Simulation summary

Formula & Symmetry & Functional & Magnetic moment [μB per atom] \\
\hline
Co4 Ir3 Ni2 & C2/m, monoclinic & r2SCAN meta-GGA & 1.2 \\
EuAmZrVO6 & Cm & r2SCAN+U & 1.5 \\
NaCdF4 & P21/c & r2SCAN meta-GGA & 0.2 \\
Br2 Gd2 Pt1 & R-3m, rhombohedral & r2SCAN+rVV10 & 3.1 \\
Ca5Pd2Sn & I4/mcm & r2SCAN meta-GGA & 0.0 \\
In1 P1 Sr4 & C2/c, monoclinic & r2SCAN meta-GGA & 0.0 \\
LaY3Mg6 & P21/m & r2SCAN meta-GGA & 0.1 \\
RuRh2Pt6 & C2/m & r2SCAN meta-GGA & 0.0 \\